Calculated properties

At the HSE06-D3(BJ)//r2SCAN+rVV10 level, the reaction C2H5S* + H2O → EtSH + OH* at a full inhibitor layer of ethanethiol (bound by EtSH + OH* → C2H5S* + H2O; 3.3 per nm²) on amorphous HfO2 surface bearing 6.7 OH groups per nm² (1.19 nm² cell) (remark: r2SCAN+rVV10 missed its lab check on layers' densities and losses; one patch of a glass that a learned potential made; the reference surface relaxed to a lower form; the saddle may be that of another motion) shows an ETS − EIS, with the adsorbed state as initial state (IS) of 0.69 eV and a ΔETS (vs. separated reactants) of 0.08 eV.